Simulation summary

r2SCAN+rVV10 gives H₂O* on bixbyite Y₂O₃(111) fluorinated to 9.3 F per nm² (coverage 0.52 per nm², intact) (remark: one of several forms of this termination) a length of the shortest adsorbate-to-surface O-Y bond of 2.46 Å, a shortest H-bond distance r(H···F), adsorbate O-H donor of 1.70 Å and a largest change in O–H bond distance upon adsorption of 0.020 Å.